Computed values

diamond cubic Si (Fd-3m), interstitial Tc, charge -1, spin 1, about Td symmetry, nucleus: Tc with 10 Si at 2.44 to 2.72 Å, part of the defect and with the most spin
functional: HSE06
remark: transition-metal guests' couplings missed their lab check; sensitive to the k-mesh; the orbital term is left out, and may be large
principal ⁹⁹Tc hyperfine value (smallest in size): -175 MHz
principal ⁹⁹Tc hyperfine value (middle in size): -175 MHz
principal ⁹⁹Tc hyperfine value (largest in size): -175 MHz
core-polarization part of the isotropic ⁹⁹Tc hyperfine coupling: -40.0 MHz